Simulation summary

PBEsol predicts that PbSiC2 [P3m1] (-1% biaxial strain in the (0001) plane) has a strain energy per atom of 3.249 meV atom⁻¹ and an average in-plane stress (tensile positive) of -3.682 GPa.